* Si–O bond cleavage in Si(OSiH3)(OH)2-OSiH3 (a cluster model of SiO2) by HF together with H3O⁺ in aqueous solution, explicit solvation by 3 extra waters, 1 molar etchant in preassociated form, associative channel: PBE0-D3(BJ)/SMD//B3LYP-D4 (remark: this method missed its lab check) Gibbs energy ΔG at 25 °C of the third intermediate (an adduct) referenced to infinitely separated reactants 42.3 kJ/mol, ΔG_TS4 relative to the sum of the isolated reactants (Si-O scission, T = 25 °C) 46.5 kJ/mol, G(product complex) − G(separated reactants) at 25 °C 18.0 kJ/mol
* reaction in which aqueous H2O2 retains its O–O bond while splitting the Ge–N bond of a Ge(OH)3-NH2 cluster mimicking an oxidized germanium nitride surface, 3 additional explicit H₂O, etchant at 1 mol L⁻¹, associative reaction path: ωB97M-V/SMD//B3LYP-D4 (remark: this method missed its lab check) Gibbs energy ΔG at 25 °C of the third intermediate (an adduct) referenced to infinitely separated reactants 12.2 kJ/mol, ΔG_TS4 relative to the sum of the isolated reactants (Ge-O scission, T = 25 °C) 16.2 kJ/mol, Gibbs free energy change from the separated reactants to the fourth intermediate (an adduct) at 25 °C -18.9 kJ/mol, relative Gibbs energy of transition state 5 (Ge–N scission, 25 °C, separated reactants = 0) 19.4 kJ/mol, G(product complex) − G(separated reactants) at 25 °C -8.0 kJ/mol
* Ge–Sn bond cleavage in GeF3-SnH3 (a cluster model of GeSn) by HF2⁻ in aqueous solution, 3 additional explicit H₂O, etchant at 1 mol L⁻¹, associative reaction path: r²SCAN-D4/SMD//B3LYP-D4 (remark: this method missed its lab check) relative free energy ΔG of the bond-cleaved intermediate Int3 bearing a new group on the centre at 25 °C (separated reactants taken as zero) 81.2 kJ/mol, G_rel of the 4th TS (H transfer, 25 °C, zero at separated reactants) 88.1 kJ/mol, G(product complex) − G(separated reactants) at 25 °C -37.4 kJ/mol
* H3PO4-promoted hydrolytic cleavage of the Si–N bond of Si(OSiH3)2(NH2)-NHSiH3 (a cluster representing silicon oxynitride) in water, 3 additional explicit H₂O, etchant at 1 mol L⁻¹, associative reaction path: ωB97M-V/C-PCM//B3LYP-D4 (remark: this method missed its lab check) Gibbs energy ΔG at 25 °C of the third intermediate (an adduct) referenced to infinitely separated reactants -6.2 kJ/mol, Gibbs free energy of the fourth transition state (2 H transfers) relative to the separated reactants at 25 °C -0.3 kJ/mol, Gibbs free energy change from the separated reactants to the fourth intermediate (an adduct) at 25 °C -17.0 kJ/mol, relative Gibbs energy of transition state 5 (Si–O scission, 25 °C, separated reactants = 0) 9.7 kJ/mol, relative Gibbs energy of intermediate 5 (adduct, 25 °C, separated reactants = 0) -12.2 kJ/mol, free-energy change at 25 °C on going from the separated reactants to the sixth transition state (cleavage of the Si-N bond) 12.2 kJ/mol
* the aqueous cleavage of the Zr-O bond of Zr(OH)3-OZr(OH)3 (a cluster model of ZrO2) by two HF, 3 further explicit waters, etchant at 1 mol/L, its parts already together, a path on which the metal first binds the new group: LC-ωPBE-D3(BJ)/SMD//B3LYP-D4 (remark: this method missed its lab check; includes the metal's uptake of water; the metal may hold too few waters; forms with a further bridge, which can be much lower, were left out) Gibbs free energy at 25 °C of the 3rd intermediate (bond uncleaved, newly coordinated non-aqua ligand on the metal) minus that of the isolated reactants -133.9 kJ/mol, ΔG_TS4 relative to the sum of the isolated reactants (Zr-O scission, T = 25 °C) -128.2 kJ/mol, G(product complex) − G(separated reactants) at 25 °C -134.4 kJ/mol
* the aqueous cleavage of the Si-N bond of Si(NH2)2(OH)-NHSiH3 (a cluster model of silicon nitride) by water (helped by H2PO4⁻), 3 further explicit waters, etchant at 1 mol/L, associative path: PBE0-D3(BJ)/SMD//B3LYP-D4 (remark: this method missed its lab check) Gibbs energy ΔG at 25 °C of the third intermediate (an adduct) referenced to infinitely separated reactants -16.1 kJ/mol, Gibbs free energy change from the separated reactants to the fourth intermediate (an adduct) at 25 °C -36.7 kJ/mol, relative Gibbs energy of transition state 5 (Si–O scission, 25 °C, separated reactants = 0) 7.5 kJ/mol, relative Gibbs energy of intermediate 5 (adduct, 25 °C, separated reactants = 0) -35.8 kJ/mol, Gibbs energy of the sixth transition state relative to the separated reactants (H transfer, 25 °C) -13.2 kJ/mol, INT6 adduct free energy at 25 °C referenced to infinitely separated reactants -11.5 kJ/mol
* scission of the germanium–oxygen bond in Ge(OH)3-OSiH3 (a molecular model for the oxide of SiGe) by H2SO4 in water, explicit solvation by 3 extra waters, 1 molar etchant in preassociated form, associative channel: ωB97M-V/SMD//B3LYP-D4 (remark: this method missed its lab check) Gibbs energy ΔG at 25 °C of the third intermediate (an adduct) referenced to infinitely separated reactants 29.2 kJ/mol, ΔG_TS4 relative to the sum of the isolated reactants (Ge-O scission, T = 25 °C) 40.9 kJ/mol, G(product complex) − G(separated reactants) at 25 °C 38.2 kJ/mol
* HF-assisted hydrolysis of the Si–O bond in the SiO2 cluster model Si(OH)F2-OSiH3 in aqueous solution, 3 additional explicit H₂O, etchant at 1 mol L⁻¹, associative reaction path: r²SCAN-D4/SMD//B3LYP-D4 (remark: this method missed its lab check) Gibbs energy ΔG at 25 °C of the third intermediate (an adduct) referenced to infinitely separated reactants 44.2 kJ/mol, ΔG_TS4 relative to the sum of the isolated reactants (Si-O scission, T = 25 °C) 47.3 kJ/mol, G(product complex) − G(separated reactants) at 25 °C 19.4 kJ/mol
* the aqueous cleavage of the Sn-O bond of Sn(OH)3-OSn(OH)3 (a cluster model of SnO2) by HF2⁻, 1 further explicit water, etchant at 1 mol/L, a path on which the metal first binds the new group: r²SCAN-D4/SMD//B3LYP-D4 (remark: this method missed its lab check; includes the metal's uptake of water; the metal may hold too few waters; with so few waters the separated reactants lie too high, so the etchant seems too reactive; forms with a further bridge, which can be much lower, were left out) Gibbs free energy at 25 °C of the 3rd intermediate (bond uncleaved, newly coordinated non-aqua ligand on the metal) minus that of the isolated reactants -131.1 kJ/mol, ΔG_TS4 relative to the sum of the isolated reactants (Sn-O scission, T = 25 °C) -85.0 kJ/mol, G(product complex) − G(separated reactants) at 25 °C -88.4 kJ/mol
* aqueous cleavage of the Si-N bond of SiF3-N(SiH3)2 (a cluster model of silicon nitride) by NH2OH (by its O), 3 additional explicit H₂O, etchant at 1 mol L⁻¹, associative reaction path: r²SCAN-D4/SMD//B3LYP-D4 (remark: this method missed its lab check) Gibbs energy ΔG at 25 °C of the third intermediate (an adduct) referenced to infinitely separated reactants 12.9 kJ/mol, ΔG_TS4 relative to the sum of the isolated reactants (Si-N scission, T = 25 °C) 20.1 kJ/mol, G(product complex) − G(separated reactants) at 25 °C -45.8 kJ/mol
* the aqueous cleavage of the Si-N bond of Si(NH2)3-N(SiH3)2 (a cluster model of silicon nitride) by F⁻ with NH4⁺, 3 further explicit waters, etchant at 1 mol/L, its parts already together, associative path: ωB97M-V/C-PCM//B3LYP-D4 (remark: this method missed its lab check) Gibbs energy ΔG at 25 °C of the third intermediate (an adduct) referenced to infinitely separated reactants -16.9 kJ/mol, ΔG_TS4 relative to the sum of the isolated reactants (Si-N scission, T = 25 °C) 54.5 kJ/mol, G(product complex) − G(separated reactants) at 25 °C -31.9 kJ/mol
* Ge–Sn bond cleavage in Ge(OH)3-SnH3 (a cluster model of GeSn) by HF2⁻ in aqueous solution, 3 additional explicit H₂O, etchant at 1 mol L⁻¹, associative reaction path: PBE0-D3(BJ)/SMD//B3LYP-D4 (remark: this method missed its lab check) relative free energy ΔG of the bond-cleaved intermediate Int3 bearing a new group on the centre at 25 °C (separated reactants taken as zero) 86.6 kJ/mol, Gibbs free energy of the fourth transition state (2 H transfers) relative to the separated reactants at 25 °C 98.8 kJ/mol, G(product complex) − G(separated reactants) at 25 °C 18.9 kJ/mol
* aqueous cleavage of the Si-H bond of Si(SiH3)(NH2)(OH)-H (a cluster model of silicon with nitrogen) by F⁻, 3 additional explicit H₂O, etchant at 1 mol L⁻¹, associative reaction path: r²SCAN-D4/SMD//B3LYP-D4 (remark: this method missed its lab check) Gibbs energy ΔG at 25 °C of the third intermediate (an adduct) referenced to infinitely separated reactants 13.8 kJ/mol, ΔG_TS4 relative to the sum of the isolated reactants (Si-H scission, T = 25 °C) 52.0 kJ/mol, Gibbs energy of the fourth intermediate relative to the separated reactants (with the bond broken and a new group on the center, 25 °C) 16.6 kJ/mol, Gibbs energy of the hydrogen-transfer transition state TS5 referenced to infinitely separated reactants at 25 °C 15.0 kJ/mol, G(product complex) − G(separated reactants) at 25 °C -73.8 kJ/mol
* the aqueous cleavage of the Si-N bond of Si(OSiH3)3-NHSiH3 (a cluster model of silicon oxynitride) by F⁻, 3 further explicit waters, etchant at 1 mol/L, associative path: ωB97M-V/SMD//B3LYP-D4 (remark: this method missed its lab check) Gibbs energy ΔG at 25 °C of the third intermediate (an adduct) referenced to infinitely separated reactants 23.4 kJ/mol, ΔG_TS4 relative to the sum of the isolated reactants (Si-N scission, T = 25 °C) 32.4 kJ/mol, G(product complex) − G(separated reactants) at 25 °C 1.2 kJ/mol
* aqueous hydrolysis of the Si-N bond of Si(NH2)2F-NHSiH3 (Si3N4 cluster model) assisted by ethylenediamine (EDA), 3 additional explicit H₂O, etchant at 1 mol L⁻¹, associative reaction path: PBE0-D3(BJ)/SMD//B3LYP-D4 (remark: this method missed its lab check) Gibbs energy ΔG at 25 °C of the third intermediate (an adduct) referenced to infinitely separated reactants 12.5 kJ/mol, G(product complex) − G(separated reactants) at 25 °C -37.1 kJ/mol
* cleavage of the Si-N bond in SiH(NH2)2-NHSiH3 (a model cluster for hydrogen-rich silicon nitride or polysilazane) by aqueous H3PO4, 3 additional explicit H₂O, etchant at 1 mol L⁻¹, associative reaction path: ωB97M-V/SMD//B3LYP-D4 (remark: this method missed its lab check) Gibbs energy ΔG at 25 °C of the third intermediate (an adduct) referenced to infinitely separated reactants -43.3 kJ/mol, Gibbs free energy change from the separated reactants to the fourth intermediate (an adduct) at 25 °C -80.0 kJ/mol, relative Gibbs energy of transition state 5 (Si–N scission, 25 °C, separated reactants = 0) -60.4 kJ/mol, G(product complex) − G(separated reactants) at 25 °C -95.3 kJ/mol